{"formula": "w-AlN", "case": "pair made of hydrogen in an interstitial position and aluminum-site lithium (H_i–Li_Al), charge +1, spin 1, about Cs symmetry, nucleus: N with 3 Al at 1.90 to 1.94 Å and 1 Li at 2.03 Å, with the most spin, mean of 2 alike", "xc": "HSE06 hybrid DFT", "remark": "the ground state is unsure", "principal ¹⁴N hyperfine value (smallest in size) [MHz]": -8.01, "principal ¹⁴N hyperfine value (middle in size) [MHz]": -8.19, "principal ¹⁴N hyperfine value (largest in size) [MHz]": 44.7, "core-polarization part of the isotropic ¹⁴N hyperfine coupling [MHz]": -17.4}